Computed values

1. CH(ads) on C-precovered Rh(211) with an C areal density of 5.6 × 10^14 cm⁻², in-plane cell area 1.07 nm²: rev-vdW-DF2 (remark: the layer rearranges into a lower form than its reference) smallest bond length between C of the adsorbate and Rh of the surface 1.96 Å, adsorbate C–H bond length 1.10 Å